1. Ni2AuSe4 (P-1): r²SCAN elastic stiffness constant C11 86.1 GPa, elastic stiffness constant C12 42.8 GPa, elastic stiffness constant C13 33.2 GPa, elastic stiffness constant C22 85.6 GPa, elastic stiffness constant C23 32.4 GPa, elastic stiffness constant C33 70.7 GPa